DFT results

Rb₂S₃ (Cmc2₁), (100) surface, 7.4 Å thin film; GGA-PBEsol; surface formation energy 0.23 J/m^2
ZnGeN₂ (R3m), (112̄0) surface, 6.4 Å thin film; PBE+D3; E_vac − E_VBM 5.51 eV
RuNi₃GeSi (Pmn2₁); r²SCAN; mixing energy relative to Ni₄GeSi and Ru₄GeSi in the Pmn21 structure -25.66 meV/atom
GaCuSiO₄ (Cc), Mn substitutional on Cu (MnCu), sublattice concentration 1/6; GGA-PBE; substitution energy E_sub -1.09 eV
VFe (Pm-3m), (110) surface, 12.0 Å film; r²SCAN+rVV10 (remark: doubtful); E_vac − E_F 4.56 eV
PbNaKN₂ (P4̄m2); r²SCAN; density of states within about 0.4 eV of the Fermi energy 0.208 states/eV per atom
Pb3SiC2, sheet; r²SCAN (remark: doubtful); E_vac − E_F 4.60 eV
α-HAlO₂, (110) surface, 4.1 Å thin film; GGA-PBEsol; EA 2.71 eV
W₂Ta (Fmmm); r²SCAN; density of states within about 0.2 eV of the Fermi energy 0.423 states/eV per atom; Fermi velocity averaged over the Fermi surface 7.890 10⁵ m/s
diamond cubic Si (Fd-3m), (001) surface, 5.4 Å film, hydrogen-capped; r²SCAN; EA 3.29 eV
InGaAsBi (R3m); r²SCAN; formation energy per atom -0.21 eV per atom
CdI2-type MgBr₂, nanosheet, layer count 3; r²SCAN+D3(BJ); calculated E_g (direct) 5.478 eV [measured: bulk MgBr2 (P-3m1): band gap = 8.2 eV]
In2AlSb2As (P3m1), (11-20) surface, 6.6 Å film; GGA-PBE; EA 4.53 eV
HfO₂ (P4₂/nmc); GGA-PBE; calculated largest gap near E_F 4.690 eV; calculated highest occupied to lowest unoccupied eigenvalue gap 4.690 eV [measured: HfO2 (phase not stated): band gap = 5.5 eV (bulk)]
NiPt₂Ti₃Ge₃ (I4̄m2), (100) surface, 6.2 Å thin film; r²SCAN (remark: doubtful: it includes the strain energy of another functional's geometry); surface formation energy 2.16 J/m^2
CuSn4 (Ccce); GGA-PBE (remark: doubtful: it includes the strain energy of another functional's geometry); formation energy per atom 0.08 eV per atom
In₂PSb (P3m1), (112̄0) surface, 6.7 Å thin film; GGA-PBE; surface formation energy 0.35 J/m^2
bcc Li, neutral Li vacancy (VLi), 54-atom simulation cell, with respect to the elemental phases; r²SCAN; defect formation enthalpy ΔH_f 0.60 eV [measured: Li (Im-3m): vacancy formation energy = 0.48 eV (high end of differing experimental values)]
anatase (TiO₂), (110) surface, 6.7 Å thin film; GGA-PBE; calculated E_g (direct) 2.249 eV [measured: bulk TiO2 (anatase, I41/amd): smallest direct gap = 3.5 eV]
InGa2Al3N6 (P3m1), neutral Ga vacancy (site 1 of 2), 36-atom cell; GGA-PBEsol; mean outward relaxation of the nearest neighbours around the defect 0.225 Å; maximum displacement of a host atom from its unrelaxed position 0.227 Å
Ti₃ScN₄ (Pm3̄m), In substitutional on Ti (InTi), sublattice concentration 1/12; revPBE (remark: doubtful: it includes the strain energy of another functional's geometry); substitution energy E_sub 5.53 eV
SnSi₃C₂Ge₂ (R3m); GGA-PBEsol; density of states within about 0.4 eV of the Fermi energy 0.134 states/eV per atom
GeSi5N8 (I-4), neutral Si vacancy (site 2 of 2), 28-atom cell, from the pure elements; GGA-PBE; defect formation enthalpy ΔH_f 9.67 eV
GeSi₅ (Imm2); HSEsol; calculated E_g (direct) 1.596 eV
AuLiAsCl (Pmmn), (010) surface, 11.9 Å thin film; PBE+D3(BJ) (remark: doubtful: it includes the strain energy of another functional's geometry); surface formation energy 0.67 J/m^2
HfTiS4 (P2/m), sheet, 2 layers; optB88-vdW; EA 6.01 eV
Ge2PBr (Pmn21); rev-vdW-DF2; direction-averaged hole mass m_h (harmonic mean) 0.427 m_0
Ti₆CN₅ (C2/m); r²SCAN; density of states within about 0.4 eV of the Fermi energy 0.361 states/eV per atom
NiPtSiGe (P2₁); PET-OMat-S (machine-learned potential); formation energy per atom -0.45 eV per atom
In₄CuAg (Cmme); GGA-PBEsol; lowest zone-centre optic mode frequency (negative when imaginary) 41.60 1/cm
bcc In, (001) surface, 11.5 Å thin film; SCAN; density of states within about 0.2 eV of the Fermi energy 0.511 states/eV per atom
Hf₃S₄Se₂ (P3̄m1), neutral interstitial Cu atom (Cuᵢ), 36 atoms/cell; PBE+D3(BJ); maximum displacement of a host atom from its unrelaxed position 0.157 Å